Simulation summary

Task: estimate the r2SCAN+rVV10 result for SnNbO3F in P21/c.
Answer: calculated density 5.56 g/cm³ and crystal binding energy relative to isolated atoms 5.86 eV per atom

Q: What does HSE06 hybrid DFT give for Bi4Ge3O12 in I-43d?
A: The calculated minimum direct energy gap is 5.04 eV, the calculated band gap with SOC is 4.55 eV, the calculated density is 6.94 g/cm³ and the energy above the convex hull of competing phases is -35 meV atom⁻¹.
As measured, it has a band gap of 4.1 eV (eulytite, 298 K, approximate value) and a density of 7.13 g/cm³ (cubic).

Task: estimate the r2SCAN meta-GGA result for TlUO3 in Pm-3m.
Answer: bulk modulus 148 GPa

Task: estimate the HSE06 hybrid DFT result for Ba2Pb2As2O in R-3m.
Answer: calculated minimum direct energy gap 1.03 eV

Q: What does r2SCAN meta-GGA give for MgAl2O4 in P213?
A: The calculated density is 3.60 g/cm³, the energy above the convex hull of competing phases is 34 meV atom⁻¹ and the crystal binding energy relative to isolated atoms is 6.11 eV per atom.
Measurements on MgAl2O4 (Fd-3m) find a cohesive energy of 6.101 eV per atom. Measurements on MgAl2O4 (spinel, Fd-3m) find a density of 3.58 g/cm³.

Q: What does r2SCAN meta-GGA give for Os2Al2Si in I4mm?
A: The atomic volume is 13 Å³ per atom.

Q: What does r2SCAN meta-GGA give for NaPO3 in I41/a?
A: The modulus of elasticity in shear is 28 GPa and the E is 69 GPa.

Task: estimate the r2SCAN+U+rVV10 result for Cu5O4(O2) in P-1.
Answer: modulus of elasticity in shear 53 GPa and E 141 GPa

Task: estimate the r2SCAN meta-GGA result for Ti3Cu2Ag in P4/nmm (remark: the magnetic order is undecided).
Answer: magnetic moment 0.0 μB/atom

Task: estimate the HSEsol result for Mg6Cd2InSe9 in P1.
Answer: calculated electronic band gap 1.1 eV

Task: estimate the r2SCAN+DMFT at 600 K, paramagnetic result for Sr2MnO3I in P4/nmm (double counting: following, kelvin: 600).
Answer: largest PM-state long-lived site magnetic moment along one axis calculated with DMFT 3.81 μB and max. local √⟨m_z²⟩ (DMFT) 3.89 μB

Q: What does r2SCAN meta-GGA give for Ca3(BO3)P in P63/mmc?
A: The bulk modulus is 72 GPa.

Q: What does GGA-PBEsol give for Sn3Ta7O20 in C2/c?
A: The bulk modulus is 123 GPa.

Task: estimate the r2SCAN meta-GGA result for the (120) surface of HoGaO3 in Pnma.
Answer: surface energy 1.6 J/m^2

Task: estimate the r2SCAN meta-GGA result for Ca14YRuO4(O2)14 in I-4m2.
Answer: formation energy from the elements -2.0 eV per atom

Task: estimate the HSE06 hybrid DFT result for Nb9O21(PO4) in C2.
Answer: calculated electronic band gap 3.7 eV

Q: What does r2SCAN meta-GGA give for RbMnZnAs2 in I-4m2?
A: The calculated electronic band gap is 0.0 eV.

Q: What does r2SCAN+rVV10 give for HgZn15Ga2Al2S16Cl12 in P-4?
A: The modulus of elasticity in shear is 18 GPa and the E is 45 GPa.

Q: What does HSEsol give for Li6TlSn8Br24 in C2?
A: The formation energy from the elements is -1.0 eV per atom.

Task: estimate the r2SCAN+U result for Sm2MnScO6 in P-1 (remark: 4f levels left out).
Answer: calculated minimum direct energy gap 1.62 eV

Task: estimate the HSE06 hybrid DFT result for ordered In0.8Al0.2As in I-4.
Answer: atomic volume 27 Å³ per atom

Task: estimate the r2SCAN+rVV10 result for As2S3 in P63cm.
Answer: formation energy from the elements -0.1 eV per atom
Measurements on As2S3 (phase not stated) find a formation enthalpy of -20 kcal/mol (298 K).

Task: estimate the r2SCAN meta-GGA result for Ti3Si5Sb in Pmmn.
Answer: weighted surface energy of the Wulff shape 1.31 J/m^2, percentage of total facet area from the dominant form in the equilibrium morphology 34 %, Wulff shape flatness 1.62, degree of elongation of the equilibrium particle shape 1.07, particle sphericity from the Wulff construction 0.89 and 5 nm particle formation energy -0.362 eV per atom

Q: What does r2SCAN+rVV10 give for CsBi2CuSe4 in Cmc21 (elements: metals)?
A: The E_form of the lowest-energy stoichiometric antisite pair is 1.55 eV.